Simulation summary

According to PBE0-D3(BJ)/SMD//B3LYP-D4 with no outer waters, the reaction [Mg(OH)<sub>2</sub>(H<sub>2</sub>O)<sub>4</sub>] (distorted octahedral, S = 0) → [Mg(OH)<sub>2</sub>(H<sub>2</sub>O)<sub>3</sub>] (trigonal bipyramidal, S = 0) in water (balanced by liquid water) (remark: not checked against measurements) has a ΔG°(25 °C) of -13.5 kJ mol⁻¹. At the r2SCAN level, Li diffusing by the vacancy mechanism in hexagonal WC (tungsten monocarbide) (#187) (on W's site, paired with a vacancy of W) (remark: not checked against measurements) shows a solute–vacancy binding energy (positive = attractive) of 0.54 eV. At the r²SCAN-D4//ωB97X-D3(BJ) level, the gas-phase ligand-exchange reaction GeCl<sub>4</sub> + Al(C<sub>2</sub>H<sub>5</sub>)<sub>3</sub> → GeCl<sub>3</sub>CH<sub>2</sub>CH<sub>3</sub> + Al(C<sub>2</sub>H<sub>5</sub>)<sub>2</sub>Cl (remark: not checked against measurements) shows an activation enthalpy at 298 K relative to the separated reactants on the singlet surface of 36.0 kJ mol⁻¹. According to ωB97M-V//r²SCAN+rVV10, GaCl<sub>3</sub> adsorbed on the clean β-Ga<sub>2</sub>O<sub>3</sub>(010) surface (coverage 0.73 per nm², reacted: split into GaCl2 (on Ga and O) and Cl (on Ga), 1 Ga-Cl bond opened) (remark: not checked against measurements; counts from the monomer, though the vapour can be largely dimers; the surface is metastable, as it has a lower form; other products may be lower) has an adsorption energy with surface reaction, referenced to the gas-phase molecule (exothermic negative) of -3.94 eV. According to ωB97M-V//ωB97X-D3(BJ), the gas-phase dissociative electron attachment e⁻ + C3F6 → CF2CFCF2 + F⁻ (parent molecule: hexafluoropropene) (remark: not checked against measurements) has a reaction threshold energy from thermochemistry at 0 K of 1.71 eV. According to RPBE//r²SCAN+rVV10, the reaction O-H* + HfCl4 → O-HfCl3* + HCl (first ligand exchange) on OH-terminated α-cristobalite SiO<sub>2</sub>(101), 4.9 single SiOH/nm² (1.63 nm² cell) (remark: not checked against measurements) has an adsorption energy before reaction (negative if bound) of 0.20 eV and a net reaction energy including product desorption, from separated reactants to separated products of 0.16 eV. At the optB88-vdW//rev-vdW-DF2 level, Rh(CH3)(PF3)2 adsorbed on Rh(211) (remark: the same calculation in rev-vdW-DF2 missed its lab check; some starts fell apart, so it may be short-lived) shows an E<sub>form</sub> (ref. Rh(s), CH<sub>4</sub>(g), HF(g), PH<sub>3</sub>(g), H<sub>2</sub>(g)) of -5.38 eV. At the PBE0-D3(BJ)/SMD//B3LYP-D4 level, acidic Y–O hydrolysis (cluster: Y(OH)<sub>2</sub>(H<sub>2</sub>O)-OY(OH)<sub>2</sub>(H<sub>2</sub>O), model for: Y<sub>2</sub>O<sub>3</sub>, etchant: aq. H<sub>3</sub>O⁺) (3 further explicit waters, etchant at 1 mol/L, hydrolysis) (remark: this method missed its lab check; the change with temperature is unreliable; the metal has fewer neighbors than in many solids, so may react far more easily than its film; the metal may hold too few waters; ωB97M-V's barriers on metals are below measured ones; forms with a further bridge, which can be much lower, were left out) shows a log₁₀(k<sub>TST</sub>/s⁻¹) per bond (80 °C, [etchant] = 1 M) of 5.5 and a log₁₀(k<sub>TST</sub>/s⁻¹) per bond (160 °C, [etchant] = 1 M) of 6.5. At the PBE0-D3(BJ) level, the gas-phase reaction AlH2Cl → AlH + HCl shows a transition-state imaginary wavenumber (magnitude) of 816 1/cm, an Al-H distance of the breaking bond at the TS of 1.746 angstrom, an Al-Cl distance of the breaking bond at the TS of 2.578 angstrom and a forming Cl-H bond length in the transition state of 1.562 angstrom. At the r²SCAN+rVV10 level, SiMe3(NHSiMe3) adsorbed on TiN(111), with a full layer of NH in the places of the next N (coverage 0.68 per nm², intact) (remark: an idealized termination) shows an energy cost of deforming the surface to its adsorbed geometry of 0.03 eV, an energy cost of distorting the adsorbate from its free geometry to its adsorbed geometry of 0.08 eV, an interaction energy between the distorted adsorbate and distorted surface of -0.84 eV and a dispersion component of the adsorption energy from the nonlocal correlation functional of -0.57 eV. According to PBE0-D3(BJ)//ωB97X-D3(BJ), the gas-phase ion-pair formation e⁻ + GaHBr → GaH⁺ + Br⁻ + e⁻ (remark: not checked against measurements) has a reaction threshold energy from thermochemistry at 0 K of 7.58 eV. According to rev-vdW-DF2, Ru(CH<sub>2</sub>CHCHCH<sub>2</sub>)(CO)(ads) → Ru(CH<sub>2</sub>CHCHCH<sub>2</sub>)(ads) + CO(ads) on Ru(0001) (remark: this method puts whole depositions too far uphill) has a reaction energy with each species adsorbed separately of 0.15 eV. According to PBEsol + transition-state theory with r²SCAN vibrations, rhombohedral CaSi<sub>2</sub> (calcium disilicide) (#166) (stoichiometric crystal) (remark: the same calculation in r2SCAN missed its lab check on diffusion in compounds; a lower path may exist) has a diffusion activation energy Q of Ca in the c direction at 300 °C (net atomic transport, not tracer) of 5.35 eV, a base-10 logarithm of the net-transport diffusion coefficient of calcium along [001], as distinct from its tracer value, in cm²/s at 100 °C of -69.5, a base-10 logarithm of the net-transport diffusion coefficient of calcium along [001], as distinct from its tracer value, in cm²/s at 300 °C of -44.2 and a base-10 logarithm of the net-transport diffusion coefficient of calcium along [001], as distinct from its tracer value, in cm²/s at 400 °C of -37.2. At the B2GP-PLYP-D3(BJ)//ωB97X-D3(BJ) level, the gas-phase dissociative electron attachment e⁻ + Ga(acac) → Ga + acac⁻ (acac: acetylacetonato) (remark: not checked against measurements) shows a reaction threshold energy from thermochemistry at 0 K of 1.67 eV. According to r²SCAN+rVV10, aluminum (110) surface, bare before adsorption, with 17.8 × 10¹⁴ F atoms/cm² adsorbed (0.90 nm² cell) (remark: a rebuilt layer, which a real surface needn't reach; from a provisional projection) has a baseline mean ICOHP per surviving Al–Al back bond, prior to modification, surface Al that goes on to bond 2 added F of -2.33 eV and a mean ICOHP of the intact Al–Al back bonds after modification, for surface Al bonded to 2 added F of -3.03 eV. According to r²SCAN+rVV10, the etch step *Co + *I → CoI(g) (the Co is an adatom, and takes I from the terrace) on I-covered Co(0001) (1.2 I atoms per nm² on the terrace) (0.84 nm² cell) has a zero-point energy correction to the barrier height of -0.01 eV. At the rev-vdW-DF2//r²SCAN+rVV10 level, the ligand transfer F* + CCl4 → Cl* + CFCl3, which hands Cl to a top Al atom (originally bonded to 3 O and 3 F) on fluorinated α-Al<sub>2</sub>O<sub>3</sub>(0001), θ(F) = 15.3 nm⁻² (1.37 nm² cell) (remark: not checked against measurements) shows an adsorption energy before reaction (negative if bound) of -0.25 eV and a net reaction energy including product desorption, relative to the separated reactants, for the lowest-energy surface form found of 0.94 eV. According to rev-vdW-DF2//r²SCAN+rVV10, the reaction Mo(C6H6)2 → C12H11Mo* + H* (by C-H scission) at a full inhibitor layer of bis(dimethylamino)dimethylsilane (bound by SiMe2(NMe2)2 → SiC6H17N2* + ½ H2; 2.0 per nm²) on Mo (110), bare (1.54 nm² cell) (remark: not checked against measurements; a structure isn't fully relaxed; the inhibitors move aside, over an unknown barrier) has a reaction energy with the products still adsorbed, referenced to the separated reactants of 0.72 eV. According to transition-state theory on rev-vdW-DF2//r²SCAN+rVV10, the reaction AsH3(g) + H* → AsH2* + H2(g) (exchange with a surface group; the molecule's H atom bonds to the surface group's H atom, and the rest of the molecule stays on the surface) at a surface P atom on GaP(001)-(2×2), H-covered (one H on each dimer, 1.18 nm² cell) (remark: not checked against measurements) has a lg(r/s⁻¹) per free surface site, gas → TS, 1 Torr, 400 °C of -4.9, a lg(r/s⁻¹) per free surface site, gas → TS, 1 Torr, 550 °C of -3.5, a lg(r/s⁻¹) per free surface site, gas → TS, 1 Torr, 700 °C of -2.5 and a log10(k/s⁻¹) from the adsorbed state at 400 °C of 3.1. At the r²SCAN+SOC + Boltzmann transport with a constant mean free path level, tetragonal Rh<sub>4</sub>Ba<sub>3</sub>Ge<sub>16</sub> (#139) (r2SCAN structure) (remark: the same calculation in r2SCAN missed its lab check) shows an effective carrier density derived from the magnitude of the averaged Hall coefficient at 295 K of 4.91 ×10²² cm⁻³ and a Hall mobility per nm of mean free path at 295 K of 0.542 cm2/V·s. According to HSE06, an interstitial C atom (C<sub>i</sub>) in α-calcium difluoride (remark: a lower state may be missing; the guest may have taken a host atom's site; the host's gap may be too narrow; this method missed its lab check) has a (4+/2+) transition level above the valence band of 3.08 eV and a (4+/2+) transition level below the conduction band of 6.36 eV. At the transition-state theory on r²SCAN+rVV10 level, the reaction Si-H* + HfCp2Me2 → Si-Me* + HfH(C5H5)2Me (HfCp2Me2 = bis(cyclopentadienyl)dimethylhafnium) on Si(100)-(2×1) with H-Si-Si-H surface dimers (one H per dimer atom) (1.18 nm² cell, gas at 10 Pa) (remark: this method missed its lab check on sticking probabilities; with estimated vibrations) shows a log10(r<sub>net</sub> / s⁻¹) per site at 150 °C, competing reactions neglected of -11.1, a log10(r<sub>net</sub> / s⁻¹) per site at 250 °C, competing reactions neglected of -9.5, a log10(r<sub>net</sub> / s⁻¹) per site at 350 °C, competing reactions neglected of -8.4 and a log10(r<sub>net</sub> / s⁻¹) per site at 450 °C, competing reactions neglected of -7.6. According to ωB97M-V//ωB97X-D3(BJ), the gas-phase dissociative ionization e⁻ + SiFBrI2 → SiFI2 + Br⁺ + 2 e⁻ (remark: not checked against measurements) has a reaction threshold energy from thermochemistry at 0 K of 15.49 eV. At the PW6B95-D3(BJ)//ωB97X-D3(BJ) level, the gas-phase ligand exchange Pt(CH3)2(cod) + BH3 → PtH(CH3)(cod) + BH2CH3 (cod: 1,5-cyclooctadiene) (remark: not checked against measurements) shows an activation enthalpy at 298 K relative to the separated reactants on the singlet surface of -17.9 kJ mol⁻¹.